Simulation summary

HSE06 predicts that oxygen-vacancy–fluorine complex near the interface of an amorphous La2O3 film on amorphous SiO2 (3.1 Å into the amorphous La2O3 from interface 1) (remark: one site in one model; the glass itself may hold the carrier; this method missed its lab check) has a +1/0 trap level above the valence band edge of amorphous La2O3 of 4.14 eV.